DFT results

fluorite EuF2; r2SCAN; Young's modulus: 86 GPa